Simulation summary

diffusion of subsurface F toward the Mo(110) surface, 1.8 F atoms/nm², from its most stable site 2.15 to 4.3 Å deep to that on the surface / rev-vdW-DF2 + harmonic transition-state theory (remark: not checked against measurements) / log10 of the rate coefficient in 1/s at 200 °C: 4.1 / log10 of the rate coefficient in 1/s at 300 °C: 5.6 / log10 of the rate coefficient in 1/s at 400 °C: 6.7
Os2Al3 (space group I4/mmm, tetragonal), anti-site disordering, long-range order parameter 0.75, where 1 is ordered and 0 random, begun with parallel moments, atoms at rest, averaged over directions, two spin channels in parallel / LDA + Kubo-Greenwood on PBEsol geometries (remark: not checked against measurements; spin mixing could raise it; the true value may be far higher, owing to localization; spin-orbit coupling, which is left out, would probably raise it) / electrical resistivity in the T → 0 limit: 339 μΩ-cm
process SO2I2(g) + e⁻ → SOI2(g) + O⁺(g) + 2e⁻ / r²SCAN-D4//ωB97X-D3(BJ) (remark: not checked against measurements) / thermodynamic threshold (T = 0 K): 17.76 eV
bare (0001) face of cobalt, reaction Mo(NMe2)4 → C8H23MoN4* + H* (by C-H scission; Mo(NMe2)4 = tetrakis(dimethylamido)molybdenum), lateral cell area: 0.84 nm² / optB88-vdW//r²SCAN+rVV10 (remark: not checked against measurements) / ΔE_rxn (separated reactants → adsorbed products, surface annealed): -3.06 eV
ZrSi2 (zirconium disilicide) (space group Cmcm, orthorhombic), (1 1 1) surface, outer planes as cut: Zr/Zr/Si/Si2 at depths of 0.0/0.7/0.9/1.7 Å, axes: 3.7 × 14.8 × 3.7 Å / rev-vdW-DF2 (remark: not checked against measurements) / E_vac − EF: 3.2 eV; vs measured: ZrSi2 (Cmcm): work function 4.1 eV
α-cristobalite SiO2(101) surface with a coverage of 4.9 F/nm², etch step (*O)3SiF + HCl(g) → (*O)2SiClF + *OH (HCl breaking the Si-O back bond), periodic slab with a lateral area of 1.63 nm² / r²SCAN+rVV10 (remark: charges from the smooth valence density) / total Bader charge Q of the gas-derived atoms in the TS structure: -0.03 e / total Bader charge Q of the gas-derived atoms in the adsorbed-product structure: -0.03 e
NbSi2 (niobium disilicide) (space group P6422, hexagonal), (10-10) surface, outer planes as cut: Si2/Nb/Si2/Si at depths of 0.0/0.7/1.3/2.0 Å / optB88-vdW//rev-vdW-DF2 (remark: not checked against measurements) / γ_surf (at mid-range chemical potentials): 2.3 J m-2
N_O in the Mo(110)/a-Al2O3/Mo(110) stack with 6.2 excess O per nm², N = 8.9×10¹³ cm⁻², a-Al2O3 site coordinated to 3 Al, 9.0 Å from the electrode's outermost plane at interface 1 / HSE06 (remark: one site in one model; a lone defect's would differ; not checked against measurements) / E^f at EF of the metal electrode, vs. N2 and O2 molecules: 3.93 eV